* model 2 of the a-SiO2/a-InGaZnO4 interface with a nearby oxygen vacancy, depth in a-InGaZnO4 = 1.3 Å, relative to interface 2: r²SCAN (remark: one site in one model; shallow levels aren't counted; a lower structure may be missing) stable charge across the gap of amorphous InGaZnO4 2 e
* V_O near the a-Al2O3/a-InGaZnO4 interface, layer: amorphous Al2O3, distance from interface 2: 2.0 Å, bonded atoms: 2 Al: r²SCAN (remark: one site in one model; shallow levels aren't counted; a lower structure may be missing) stable charge across the gap of amorphous InGaZnO4 2 e